Relaxed structures from a DFT study of F on O's site next to a vacancy of O in ZrSiO4 (I41/amd)

They can include metastable forms and reference structures, such as a clean host or a free molecule. Learned potentials proposed many of the starting structures, and made any amorphous part.

A periodic cell (FO118Si30Zr30, charge -1), relaxed in DD-r2SCAN (25.7% exact exchange):
179
Lattice="-9.8774 3.2925 -8.9279 3.2925 9.8774 8.9279 9.8774 -3.2925 -8.9279" pbc="T T T"
O 0.005 1.198 -15.947
O 1.21 3.294 -14.507
O 1.233 -0.072 -13.841
Zr 3.296 0.001 -13.391
Si 0.017 3.293 -13.387
O 3.267 2.084 -12.966
O -3.143 2.088 -12.925
O 0.214 2.007 -12.424
O 0.214 4.58 -12.424
Zr 0.028 -0.004 -11.917
Si -2.516 3.292 -11.949
Si 3.234 3.293 -11.883
O 2.097 -0.028 -11.481
O 4.511 -0.004 -11.48
O 2.096 6.61 -11.484
O 4.486 3.293 -10.854
F -4.608 3.292 -10.788
O 2.049 3.292 -10.796
Zr -0.258 3.294 -10.596
Si 3.303 -0.01 -10.412
Zr -6.646 3.292 -10.396
Si 3.302 6.589 -10.415
O 6.584 -1.214 -9.987
O -0.052 1.224 -10.033
O 6.584 1.204 -9.988
O -0.058 5.364 -10.033
O -3.297 1.224 -9.368
O -3.295 5.365 -9.367
O 3.297 7.802 -9.353
O 3.305 1.195 -9.344
O 3.303 5.385 -9.346
Si -0.003 0.03 -8.945
Si 6.586 -0.005 -8.916
Zr -3.294 3.296 -8.941
Zr 3.238 3.288 -8.937
Si -0.012 6.559 -8.945
O -7.813 3.287 -8.495
O -5.397 3.297 -8.515
O -1.206 3.295 -8.539
O 5.369 3.286 -8.515
O 1.3 3.295 -8.354
O 1.21 0.04 -7.875
O 5.376 -0.011 -7.85
O 7.799 -0.002 -7.856
O 1.202 6.548 -7.877
O -1.217 6.583 -7.869
O 5.378 6.585 -7.857
Si -0.002 3.296 -7.455
Zr 3.303 0.008 -7.436
Si -6.589 3.289 -7.436
Si 6.57 3.283 -7.44
Zr -3.294 6.581 -7.436
Zr 3.29 6.569 -7.445
O -3.277 2.077 -7.005
O 3.342 2.063 -6.996
O -3.277 4.514 -7.004
O 3.343 4.511 -6.995
O 3.272 8.655 -7.031
O 6.58 -2.079 -6.362
O -0.048 2.088 -6.367
O 6.573 2.072 -6.365
O -6.59 4.501 -6.373
O -0.051 4.504 -6.366
O 6.581 4.493 -6.374
O 0.003 8.666 -6.376
Zr 0.009 0.014 -5.96
Si -3.288 3.296 -5.951
Si 3.308 3.286 -5.952
Zr -0.006 6.582 -5.955
Si 3.301 9.859 -5.958
Zr 6.598 -0.001 -5.908
Zr -6.6 6.586 -5.944
Zr 6.586 6.574 -5.948
O 8.696 0.002 -5.554
O 2.098 0.003 -5.524
O 4.527 -0.014 -5.498
O -4.508 6.587 -5.526
O -2.086 6.596 -5.524
O 2.079 6.58 -5.534
O 4.505 6.593 -5.526
O -4.504 3.297 -4.889
O -2.09 3.295 -4.869
O 2.083 3.29 -4.898
O 4.507 3.274 -4.866
O 8.684 3.306 -4.892
O -2.076 9.892 -4.883
O 2.097 9.864 -4.888
Zr -0.005 3.299 -4.475
Zr 6.598 3.259 -4.454
Si -3.3 6.588 -4.46
Si 3.289 6.581 -4.467
Zr 0.016 9.906 -4.453
Si 3.307 -0.003 -4.448
O -0.002 1.215 -4.041
O 6.732 1.203 -3.997
O -0.004 5.381 -4.039
O 6.591 5.364 -4.042
O -6.611 7.794 -4.039
O 0.002 7.804 -4.041
O 6.597 7.787 -4.043
O -3.295 1.215 -3.399
O 3.284 1.205 -3.38
O -3.296 5.376 -3.395
O 3.288 5.369 -3.403
O 9.879 5.385 -3.394
O -3.296 7.799 -3.397
O 3.288 7.784 -3.394
Zr -3.29 3.294 -2.972
Zr 3.296 3.29 -2.979
Zr 9.904 3.298 -2.991
Si -0.008 6.595 -2.975
Si 6.586 6.575 -2.979
Zr -3.286 9.877 -2.974
O -1.208 3.294 -2.551
O 1.214 3.295 -2.556
O 5.379 3.289 -2.554
O 7.808 3.298 -2.554
O -5.365 9.878 -2.553
O -1.205 9.885 -2.559
O 1.224 9.876 -2.554
O 1.186 0.003 -1.904
O -1.22 6.591 -1.909
O 1.205 6.589 -1.909
O 5.374 6.579 -1.914
O 7.793 6.577 -1.907
Si 0.004 3.295 -1.489
Si 6.592 3.289 -1.494
Zr -3.322 6.581 -1.482
Zr 3.29 6.592 -1.49
Zr 9.869 6.581 -1.485
Si 0.007 9.885 -1.497
O 3.29 2.083 -1.064
O 3.303 4.506 -1.071
O 9.891 4.5 -1.06
O -3.287 8.667 -1.064
O 3.314 8.674 -1.061
O -3.298 11.087 -1.058
O 0.002 2.081 -0.425
O 0.003 4.507 -0.425
O 6.587 4.497 -0.423
O 0.002 8.676 -0.43
O 6.592 8.655 -0.42
Si 3.301 3.297 -0.003
Zr -0.01 6.59 -0.004
Zr 6.582 6.581 0.001
Zr 13.149 6.585 0.008
Si -3.291 9.874 0.005
O -2.088 6.574 0.428
O 2.083 6.594 0.42
O 4.505 6.579 0.418
O 8.661 6.586 0.429
O 11.078 6.597 0.427
O 2.088 3.299 1.053
O 4.509 3.292 1.064
O -2.077 9.875 1.065
O 2.083 9.885 1.056
Zr 0.008 3.296 1.492
Si 3.295 6.592 1.485
Si 9.87 6.588 1.496
Zr 0.005 9.888 1.484
O 0.011 5.389 1.904
O 6.588 5.376 1.914
O -0.008 7.808 1.892
O 6.582 7.797 1.912
O 3.317 7.808 2.542
O 3.296 5.382 2.552
O -3.279 11.952 2.551
Si 0.011 6.604 2.966
Si 6.591 6.588 2.978
O -1.205 9.875 3.396
O 1.217 9.873 3.398
O 5.381 6.584 4.044
O 1.236 6.657 4.011
Zr 3.297 6.583 4.462
Si 0.004 9.882 4.462
O 3.3 8.672 4.883
O 6.574 8.668 5.551
Si 3.276 9.879 5.947
O 2.068 9.879 7.014

A periodic cell (FO118Si30Zr30, charge +3), relaxed in r2SCAN:
179
Lattice="-9.9343 3.3114 -8.9818 3.3114 9.9343 8.9818 9.9343 -3.3114 -8.9818" pbc="T T T"
Zr -0.006 0.001 -17.946
O 0.028 1.224 -16.033
O 1.178 3.377 -14.504
O 1.206 0.002 -13.88
Zr 3.31 0.015 -13.463
Si -0.06 3.193 -13.514
O 3.289 2.107 -13.048
O -0.445 4.52 -12.507
O 0.029 2.104 -12.341
Si 3.309 3.325 -11.98
O 4.523 0.013 -11.553
O 2.121 6.626 -11.559
O 2.087 -0.003 -11.545
O 4.521 3.315 -10.909
O 2.07 3.365 -10.921
F -4.575 3.289 -10.811
O -2.039 3.468 -10.843
Si 3.31 0.007 -10.476
Zr -6.65 3.316 -10.46
Si 3.345 6.628 -10.472
Zr 0.073 3.207 -10.342
O 6.614 -1.186 -10.063
O 6.612 1.258 -10.076
O 0.065 5.389 -10.12
O -0.005 1.172 -10.022
O -3.288 1.249 -9.419
O 3.289 1.23 -9.41
O -3.465 5.379 -9.385
O 3.322 5.405 -9.411
O 3.306 7.845 -9.404
Si 6.612 0.043 -9.018
Zr -3.346 3.296 -8.966
Zr 3.336 3.317 -8.983
Si 0.003 6.588 -9.009
O -7.85 3.325 -8.555
O 5.402 3.358 -8.592
O -5.415 3.312 -8.533
O -1.214 3.276 -8.532
O 1.222 3.262 -8.524
O 1.217 -0.036 -7.893
O 5.401 0.035 -7.929
O 7.824 0.039 -7.93
O -1.226 6.551 -7.949
O 1.212 6.608 -7.927
O 5.409 6.643 -7.917
Zr 3.289 -0.005 -7.485
Si -6.64 3.336 -7.474
Si 6.623 3.38 -7.542
Zr -3.315 6.617 -7.471
Zr 3.317 6.623 -7.489
Si -0.007 3.271 -7.448
O -3.32 2.091 -7.062
O 3.322 2.082 -7.066
O -3.305 4.525 -7.062
O 3.284 4.522 -7.074
O 3.303 8.715 -7.057
O 6.609 2.158 -6.469
O -0.001 2.059 -6.384
O 0.004 4.502 -6.405
O -6.642 4.552 -6.402
O 6.595 4.576 -6.439
O -0.003 8.708 -6.413
O 6.605 -2.07 -6.265
Zr 6.61 0.094 -6.115
Si -3.318 3.309 -5.987
Si 3.267 3.304 -6.005
Zr -6.617 6.634 -5.976
Zr 0.007 6.569 -6.026
Zr 6.629 6.684 -5.998
Si 3.31 9.932 -5.985
O 8.638 -0.198 -5.561
O 2.142 0.008 -5.553
O -4.524 6.636 -5.569
O -2.082 6.631 -5.583
O 2.093 6.611 -5.576
O 4.539 6.604 -5.564
O 4.613 -0.017 -5.517
O -4.539 3.32 -4.918
O -2.1 3.304 -4.915
O 2.075 3.29 -4.909
O 4.504 3.311 -4.95
O 8.688 3.389 -4.87
O -2.072 9.923 -4.917
O 2.085 9.942 -4.911
Zr 6.526 3.411 -4.618
Si 3.361 0.006 -4.474
Zr -0.019 3.281 -4.473
Si -3.298 6.637 -4.503
Si 3.311 6.605 -4.5
Zr 0.003 9.746 -4.479
O 6.786 1.202 -4.167
O 0.005 5.369 -4.079
O 0.015 7.78 -4.077
O 6.621 7.841 -4.067
O -6.623 7.855 -4.068
O -0.007 1.2 -4.046
O 6.68 5.39 -4.032
O -3.313 1.237 -3.402
O 3.351 1.224 -3.399
O -3.306 5.421 -3.435
O 3.314 5.388 -3.425
O 9.926 5.438 -3.4
O 3.301 7.826 -3.426
O -3.29 7.856 -3.43
Si 7.875 1.246 -3.01
Zr -3.32 3.336 -3.01
Zr 3.27 3.305 -2.988
Zr 10.065 3.448 -2.996
Si 0.011 6.559 -2.987
Si 6.637 6.638 -2.981
Zr 3.33 9.89 -2.994
Zr -3.305 9.953 -2.995
O -1.23 3.317 -2.562
O 1.207 3.301 -2.557
O 5.415 3.345 -2.632
O -5.389 9.942 -2.576
O -1.182 9.995 -2.619
O 1.212 9.994 -2.615
O 7.811 2.863 -2.508
O 1.208 -0.003 -1.906
O -1.21 6.61 -1.93
O 1.227 6.599 -1.922
O 5.413 6.62 -1.92
O 7.854 6.644 -1.904
Si -0.015 3.315 -1.489
Si 6.508 3.27 -1.463
Zr 3.318 6.599 -1.499
Zr -3.306 6.652 -1.534
Zr 9.933 6.679 -1.452
Si 0.013 9.973 -1.509
O 3.32 2.097 -1.06
O 3.311 4.521 -1.074
O 9.899 4.522 -1.088
O -3.288 8.741 -1.089
O 3.296 8.688 -1.077
O -3.297 11.168 -1.075
O 6.695 4.519 -0.484
O 0.008 8.738 -0.453
O -0.015 2.101 -0.41
O -0.001 4.534 -0.412
O 6.623 8.725 -0.416
Si 3.305 3.315 0.014
Zr 0.006 6.637 -0.003
Zr 6.627 6.639 0.003
Si 3.304 9.876 0.025
Si -3.301 9.952 -0.003
O 2.088 6.61 0.433
O 4.534 6.615 0.424
O -2.087 6.676 0.395
O 8.722 6.687 0.467
O 11.143 6.694 0.477
O 2.086 3.318 1.092
O 4.526 3.343 1.084
O 2.09 9.901 1.094
O -2.086 9.955 1.075
Zr 0.006 3.308 1.473
Si 3.313 6.617 1.495
Zr 0.006 9.932 1.504
Si 9.928 6.679 1.56
O 6.637 5.405 1.9
O -0.001 7.836 1.925
O 6.637 7.847 1.927
O -0.078 5.39 1.962
O 3.311 5.406 2.578
O 3.317 7.83 2.58
O -3.332 12.053 2.582
Si -0.038 6.628 3.01
Si 6.644 6.618 2.986
Zr 3.322 9.915 3.024
O -1.219 9.948 3.423
O 1.22 9.934 3.432
O 1.193 6.597 4.092
O 5.426 6.622 4.062
Zr 3.354 6.622 4.469
Si -0.002 9.973 4.493
O 3.305 8.703 4.929
O 6.651 8.724 5.579
Si 3.299 9.92 6.008
O 2.077 9.917 7.084

A periodic cell (FO118Si30Zr30, charge +1), relaxed in r2SCAN:
179
Lattice="-9.9343 3.3114 -8.9818 3.3114 9.9343 8.9818 9.9343 -3.3114 -8.9818" pbc="T T T"
O 0.002 1.222 -16.039
Si -0.01 0.006 -14.965
O 1.209 3.318 -14.545
O 1.207 -0.001 -13.889
Zr 3.306 -0.007 -13.466
Si -0.009 3.309 -13.474
O 3.316 2.092 -13.047
O 0.005 2.099 -12.385
O -0.008 4.518 -12.385
Si -3.466 3.064 -12.17
Si 3.343 3.312 -11.982
O 2.091 0.001 -11.549
O 4.528 -0.001 -11.549
O 2.088 6.618 -11.549
F -2.102 3.252 -11.05
O -4.492 3.263 -10.896
O 2.123 3.313 -10.899
O 4.547 3.314 -10.899
Si 3.312 -0.001 -10.476
Zr -6.631 3.31 -10.487
Zr 0.109 3.311 -10.489
Si 3.306 6.624 -10.475
O 6.623 -1.212 -10.062
O -0.005 1.226 -10.058
O 6.626 1.227 -10.061
O -0.003 5.398 -10.058
O -3.285 1.242 -9.412
O 3.308 1.221 -9.406
O -3.288 5.361 -9.422
O 3.309 5.402 -9.404
O 3.304 7.842 -9.401
Zr 9.925 -3.309 -8.978
Si -0.007 0.003 -8.985
Si 6.623 0.007 -8.997
Zr 3.338 3.313 -8.966
Si -0.002 6.622 -8.984
Zr -3.376 3.307 -8.929
O -7.854 3.309 -8.561
O -1.234 3.312 -8.634
O 1.214 3.31 -8.567
O 5.415 3.321 -8.556
O -5.424 3.313 -8.544
O 1.212 0.003 -7.914
O 5.405 0.006 -7.921
O 7.84 0.005 -7.919
O -1.221 6.624 -7.912
O 1.215 6.622 -7.909
O 5.405 6.622 -7.907
Zr 3.3 -0.006 -7.492
Si -6.652 3.311 -7.474
Si -0.034 3.31 -7.517
Si 6.635 3.333 -7.486
Zr -3.31 6.628 -7.482
Zr 3.312 6.626 -7.482
O -3.327 2.096 -7.056
O 3.323 2.09 -7.062
O -3.325 4.524 -7.057
O 3.315 4.526 -7.062
O 3.297 8.719 -7.053
O -0.034 2.095 -6.438
O 6.628 2.108 -6.417
O -6.64 4.53 -6.405
O -0.032 4.527 -6.44
O 6.629 4.536 -6.403
O -0.003 8.732 -6.394
O 6.619 -2.075 -6.328
Zr -0.008 0.002 -5.992
Zr 6.62 0.044 -6.043
Si -3.322 3.31 -5.975
Si 3.312 3.308 -5.988
Zr -6.624 6.624 -5.988
Zr 0 6.618 -6.001
Zr 6.621 6.621 -5.981
O 2.09 0.008 -5.57
O 4.535 -0.024 -5.566
O 8.694 -0.028 -5.551
O -4.529 6.626 -5.565
O -2.092 6.626 -5.569
O 2.089 6.619 -5.565
O 4.528 6.621 -5.563
O -4.54 3.311 -4.908
O -2.1 3.31 -4.913
O 2.087 3.307 -4.924
O 4.531 3.303 -4.914
O 8.711 3.295 -4.913
O -2.09 9.952 -4.909
O 2.081 9.961 -4.906
Si 3.307 -0.001 -4.499
Zr -0.005 3.31 -4.503
Zr 6.619 3.292 -4.477
Si -3.309 6.626 -4.494
Si 3.308 6.619 -4.492
Zr -0.008 9.906 -4.469
O 6.598 1.125 -4.081
O -0.007 1.22 -4.074
O 0.003 5.408 -4.082
O 6.624 5.388 -4.058
O -6.616 7.843 -4.066
O 0.001 7.847 -4.065
O 6.625 7.831 -4.06
O -3.315 1.217 -3.413
O 3.32 1.214 -3.421
O -3.308 5.408 -3.422
O 3.313 5.401 -3.418
O 9.93 5.403 -3.415
O -3.302 7.846 -3.421
O 3.304 7.84 -3.42
Si -0.007 0.004 -2.995
Zr -3.312 3.314 -2.994
Zr 3.308 3.31 -2.995
Zr 9.934 3.319 -2.997
Si 0.006 6.617 -2.998
Si 6.625 6.61 -2.988
Zr -3.326 9.934 -2.99
Zr 3.318 9.925 -2.994
O -1.217 3.315 -2.576
O 1.219 3.309 -2.577
O 5.406 3.285 -2.572
O 7.839 3.28 -2.576
O -5.41 9.939 -2.567
O -1.216 9.957 -2.572
O 1.208 9.969 -2.58
O 1.216 0.003 -1.926
O -1.211 6.622 -1.926
O 1.223 6.622 -1.926
O 5.405 6.615 -1.917
O 7.841 6.611 -1.908
Si 0.002 3.312 -1.503
Si 6.624 3.282 -1.498
Zr -3.297 6.629 -1.502
Zr 3.315 6.618 -1.496
Zr 9.932 6.629 -1.485
Si -0.001 9.949 -1.491
O 3.315 2.085 -1.074
O 3.315 4.524 -1.075
O 9.93 4.532 -1.069
O -3.306 8.723 -1.075
O 3.302 8.721 -1.08
O -3.315 11.158 -1.073
O 0.001 2.096 -0.425
O 0.005 4.531 -0.428
O 6.622 4.503 -0.423
O -0.001 8.727 -0.427
O 6.618 8.714 -0.421
Si 3.315 3.306 -0.002
Zr 0.006 6.621 -0.004
Zr 6.622 6.616 0.003
Si -3.311 9.939 0.002
O -2.084 6.634 0.422
O 2.094 6.623 0.423
O 4.53 6.622 0.424
O 8.714 6.659 0.454
O 11.145 6.661 0.453
O 2.097 3.31 1.073
O 4.535 3.298 1.07
O -2.089 9.945 1.07
O 2.086 9.932 1.07
Zr 0.008 3.309 1.49
Si 3.311 6.623 1.498
Si 9.93 6.655 1.532
Zr -0.001 9.923 1.506
O -0.008 5.397 1.921
O 6.628 5.405 1.924
O -0.001 7.836 1.922
O 6.613 7.842 1.922
O 3.311 5.404 2.57
O 3.309 7.842 2.571
O -3.326 12.027 2.577
Si -0.005 6.615 2.994
Si 6.623 6.626 2.997
O -1.221 9.932 3.42
O 1.212 9.934 3.417
O 1.213 6.617 4.069
O 5.405 6.622 4.071
Zr 3.308 6.627 4.49
Si -0.004 9.934 4.495
O 3.304 8.718 4.915
O 6.627 8.718 5.561
O 2.089 9.937 7.068

A periodic cell (FO118Si30Zr30, charge -1), relaxed in r2SCAN:
179
Lattice="-9.9343 3.3114 -8.9818 3.3114 9.9343 8.9818 9.9343 -3.3114 -8.9818" pbc="T T T"
O 0.006 1.205 -16.044
O 1.208 3.313 -14.584
O 1.242 -0.075 -13.925
Zr 3.315 -0.001 -13.471
Si -0.002 3.313 -13.454
O -3.149 2.098 -13.001
O 3.287 2.094 -13.043
O 0.227 2.014 -12.491
O 0.228 4.611 -12.49
Zr 0.029 -0.006 -11.99
Si -2.503 3.311 -12.018
Si 3.259 3.312 -11.957
O 2.11 -0.031 -11.551
O 4.539 -0.004 -11.55
O 2.109 6.651 -11.554
F -4.645 3.311 -10.851
O 2.062 3.311 -10.864
O 4.512 3.312 -10.916
Zr -0.205 3.313 -10.646
Si 3.323 -0.011 -10.475
Zr -6.689 3.311 -10.456
Si 3.321 6.628 -10.478
O -0.043 1.234 -10.09
O -0.05 5.393 -10.089
O 6.621 -1.221 -10.049
O 6.621 1.213 -10.049
O -3.314 1.234 -9.428
O 3.322 1.204 -9.401
O -3.314 5.393 -9.427
O 3.32 5.414 -9.402
O 3.316 7.848 -9.408
Si -0.001 0.027 -8.998
Si 6.623 -0.004 -8.97
Zr -3.325 3.315 -9.001
Zr 3.262 3.307 -8.986
Si -0.011 6.6 -8.997
O -5.431 3.316 -8.562
O -1.215 3.314 -8.608
O 5.4 3.304 -8.565
O -7.862 3.305 -8.546
O 1.295 3.314 -8.429
O 1.22 0.038 -7.921
O 5.405 -0.01 -7.898
O 7.843 -0.002 -7.904
O -1.226 6.622 -7.917
O 1.21 6.589 -7.923
O 5.407 6.62 -7.904
Zr 3.322 0.006 -7.48
Si -6.632 3.307 -7.478
Si -0.009 3.316 -7.508
Si 6.61 3.301 -7.484
Zr -3.316 6.618 -7.481
Zr 3.308 6.608 -7.489
O -3.294 2.089 -7.051
O 3.289 8.703 -7.073
O 3.355 2.076 -7.042
O -3.295 4.541 -7.05
O 3.356 4.535 -7.04
O 6.617 -2.088 -6.4
O -0.049 2.1 -6.413
O 6.611 2.082 -6.403
O -6.633 4.527 -6.408
O -0.053 4.531 -6.412
O 6.621 4.519 -6.411
O 0.003 8.716 -6.414
Zr 0.009 0.014 -5.997
Si -3.307 3.315 -5.989
Si 3.325 3.304 -5.987
Zr -6.647 6.624 -5.978
Zr -0.007 6.622 -5.991
Zr 6.625 6.61 -5.983
Si 3.321 9.915 -5.994
Zr 6.637 -0.001 -5.942
O 2.109 0.005 -5.559
O 8.743 0.003 -5.595
O -4.538 6.625 -5.56
O -2.099 6.634 -5.559
O 2.089 6.615 -5.568
O 4.531 6.627 -5.56
O 4.555 -0.013 -5.528
O -4.531 3.316 -4.92
O -2.101 3.315 -4.9
O 2.091 3.309 -4.928
O 4.532 3.29 -4.896
O 8.735 3.323 -4.92
O 2.11 9.922 -4.916
O -2.087 9.95 -4.912
Si 3.325 -0.003 -4.473
Zr -0.006 3.319 -4.504
Zr 6.638 3.273 -4.48
Si -3.321 6.626 -4.488
Si 3.308 6.616 -4.494
Zr 0.018 9.967 -4.478
O -0.004 1.225 -4.068
O -0.005 5.411 -4.067
O 6.629 5.392 -4.068
O -6.648 7.841 -4.063
O 0.003 7.85 -4.067
O 6.636 7.831 -4.068
O 6.783 1.211 -4.019
O -3.315 1.224 -3.421
O 3.3 1.214 -3.399
O -3.317 5.407 -3.415
O 3.306 5.397 -3.423
O 9.936 5.417 -3.415
O -3.317 7.845 -3.416
O 3.308 7.827 -3.414
Zr -3.309 3.314 -2.991
Zr 3.314 3.307 -2.996
Zr 9.962 3.32 -3.009
Si -0.008 6.633 -2.995
Si 6.624 6.611 -2.997
Zr -3.305 9.934 -2.992
O -1.217 3.313 -2.568
O 1.22 3.314 -2.573
O 5.408 3.307 -2.57
O 7.854 3.319 -2.568
O -5.395 9.934 -2.568
O -1.213 9.943 -2.575
O 1.233 9.93 -2.568
O 1.19 0.004 -1.915
O -1.227 6.629 -1.921
O 1.213 6.626 -1.921
O 5.404 6.615 -1.925
O 7.838 6.614 -1.918
Si 0.003 3.314 -1.497
Si 6.629 3.308 -1.504
Zr -3.339 6.619 -1.492
Zr 3.309 6.629 -1.499
Zr 9.925 6.62 -1.495
Si 0.007 9.942 -1.507
O 3.304 2.094 -1.069
O 3.319 4.532 -1.076
O 9.947 4.528 -1.067
O -3.306 8.715 -1.071
O 3.333 8.722 -1.069
O -3.319 11.151 -1.064
O 0.002 2.093 -0.427
O 0.003 4.534 -0.427
O 6.623 4.523 -0.424
O 0.001 8.726 -0.431
O 6.631 8.704 -0.421
Si 3.317 3.316 -0.001
Zr -0.009 6.628 -0.004
Zr 6.619 6.618 0.002
Zr 13.222 6.624 0.007
Si -3.311 9.93 0.005
O -2.099 6.61 0.429
O 2.095 6.633 0.421
O 4.531 6.616 0.42
O 8.709 6.624 0.431
O 11.142 6.636 0.429
O 2.097 3.318 1.065
O 4.534 3.31 1.072
O -2.089 9.933 1.072
O 2.094 9.941 1.062
Zr 0.007 3.315 1.504
Si 3.314 6.63 1.495
Si 9.926 6.627 1.506
Zr 0.004 9.945 1.491
O 0.013 5.421 1.915
O 6.626 5.405 1.925
O 6.62 7.843 1.924
O -0.009 7.855 1.903
O 3.313 5.412 2.569
O 3.338 7.855 2.557
O -3.3 12.018 2.568
Si 0.013 6.643 2.984
Si 6.629 6.626 2.997
O -1.212 9.933 3.414
O 1.225 9.931 3.417
O 1.246 6.699 4.035
O 5.41 6.622 4.069
Zr 3.316 6.623 4.489
Si 0.005 9.94 4.488
O 3.319 8.722 4.91
O 6.609 8.716 5.585
Si 3.292 9.938 5.981
O 2.076 9.937 7.056
